First-principles data

We ran r²SCAN+U on Cu1 F5 Y1 [No. 15] and found that its formation energy is -3.32 eV/atom.